First-principles data

With r2SCAN+rVV10 with HSE06 band edges, we obtain for tetragonal Zr₂Ni(110)/tetragonal NbBO₄(110) (remark: this method failed a lab check: a barrier's change between two metals on one substrate) an electron barrier of 0.49 eV and a hole barrier of 3.81 eV.
Calculations on tetragonal TiSb₂(110)/SiO₂(101) [I4̄2d] with r2SCAN+rVV10 with HSE06 band edges (remark: this method failed a lab check: a barrier's change between two metals on one substrate) yield an electron barrier of 2.67 eV and a hole barrier of 5.16 eV.
Calculations on WSi2N4 on Mo0.25W0.75S2 with r2SCAN+rVV10 with HSE06 band edges (remark: this method failed a lab check: barrier for holes) yield a hole barrier from the lower sheet into the upper of -0.284 eV.
Calculations on TiAl(101) on SiC(110) (zinc blende structure) with r2SCAN+rVV10 yield a spacing of 1.86 Å.
With a dielectric-dependent hybrid + spin-orbit coupling, we obtain for the β-(AlₓGa₁₋ₓ)₂O₃ (x = 0.25)/β-(AlₓGa₁₋ₓ)₂O₃ (x = 0.625) heterojunction, (010) orientation, at the in-plane lattice constant of β-Al₁.₂₅Ga₀.₇₅O₃ (remark: this method failed a lab check: barrier for holes) a hole barrier from the first layer into the second of 0.153 eV.
With r2SCAN, we obtain for interfacial carbon impurity on germanium lattice sites, NiGe(212) on Ge(001) (1.55 × 10¹⁴ atoms per square centimeter) (remark: another sort of site lies lower; the contact is strongly strained; a lone dopant may differ; an idealized interface; this method failed its lab check) an energy relative to the main interface site (in place of Ni, in the interior of NiGe) of 0.69 eV.
With r2SCAN+rVV10 with HSE06 band edges, we obtain for cubic La₂Zr₂O₇(110) deposited on orthorhombic BaSiN₂(010) a valence offset (film less substrate) of -2.98 eV and a conduction offset (film less substrate) of -1.57 eV.
Calculations on the Zn₀.₇₅Mg₀.₂₅S₀.₄₃₇₅Se₀.₅₆₂₅/In₀.₁₂₅Al₀.₈₇₅P₀.₉₃₇₅Sb₀.₀₆₂₅ heterojunction, (110) orientation, at the in-plane lattice constant of Ge with HSE06 + spin-orbit coupling yield a hole barrier from the first layer into the second of -0.888 eV, a calculated first layer's gap of 2.796 eV and a calculated second layer's gap of 1.886 eV.
Calculations on amorphous B0.9Al0.1O1.5 on Si with dielectric-dependent PBE0 (remark: a learned potential made the glass; this method failed its lab check) yield a calculated insulator gap of 10.032 eV.
Calculations on P63/mmc C(0001) on F-43m SiC(110) with r2SCAN+rVV10 with HSE06 band edges (remark: this method failed a lab check: a barrier's change between two metals on one substrate) yield an electron barrier of 0.67 eV and a hole barrier of 1.56 eV. As measured, C on SiC (4H) has a Schottky barrier for electrons of 0.36 eV (film, (0001) face, epitaxial graphene contact grown on Si face, average of local values, local I-V) and a Schottky barrier for holes of 2.7 eV (graphite multilayer contact, solid state graphitization).
With r2SCAN with HSE06 band edges, we obtain for HfGa3 on 4H-SiC(000-1) (remark: this method failed its lab check) an electron barrier of 2.02 eV and a hole barrier of 1.12 eV.
Calculations on Tl(0001) bonded to PbF₂(111) with r2SCAN+rVV10 with HSE06 band edges yield an electron barrier of 1.66 eV.